Calculated properties

Within r²SCAN, IrCoF6 [R-3] is found to have a DOS within ~0.4 eV of EF of 0.523 states/eV per atom, a spin polarization P close to the Fermi level of -75.43 % and a maximum site-projected spin moment of 2.828 μ_B.